MnPdNi4 (space group F-43m), neutral N interstitial, 24-atom cell | optB88-vdW | mean density of states in a window of roughly ±0.4 eV centred on E$_{F}$ 1.217 states/eV per atom | spin polarization ratio near the Fermi energy -13.14 % | largest atomic spin magnetic moment 3.603 μB